Calculated properties

| compound | theory | remark | reaction energy (electronic) [eV] | reaction free energy at 200 °C with each gas at 1 bar [eV] | reaction free energy at 300 °C with each gas at 1 bar [eV] | reaction free energy at 400 °C with each gas at 1 bar [eV] |
|---|---|---|---|---|---|---|
| MoSi2 deposition via Mo(PF3)6(g) + Si2H6(g) → MoSi2(s) + 6 PF3(g) + 3 H2(g) | rev-vdW-DF2 | this method missed its lab check, putting depositions too far uphill | 1.13 | -4.21 | -5.21 | -6.20 |